the reaction CCHC(C)CHO* → CCHC(C)CO* + H* on Ru(10-11) by rev-vdW-DF2 -> C-H bond length in the transition state (breaking bond) 1.60 Å, abs(ν_imag) at the TS, rigid slab 798 cm^-1, net Bader charge of the adsorbate at the transition state -1.60 e, ZPE correction to the forward barrier -0.21 eV